1. Fe (Im-3m): PBEsol net magnetic moment μ 2.0 Bohr magnetons per atom; vs observed: saturation moment per atom 2.2 μB (bulk)
2. BaSrCr2O6 (Fm-3m), +1% biaxial strain in the (001) plane: PBEsol net magnetic moment μ 0.0 Bohr magnetons per atom